Calculated properties

Formula  Symmetry  System  Method  Remark  Surface formation energy [J/m^2]
Pb2SnSSe2  P-3m1  (11-20) surface, 8.5 Å film  MACE-MPA-0 (machine-learned potential)  -  0.18
(11-20)-oriented CdIn4P4Se surface  No. 160  8.4 Å film  r²SCAN  -  0.63
(100)-oriented Zr2PtGe2 surface  No. 127  9.8 Å film  r2SCAN+SOC  doubtful: it includes the strain energy of another functional's geometry  1.64
(110)-oriented NaCl-type AmP surface  -  10.0 Å film  PBEsol+SOC  -  1.48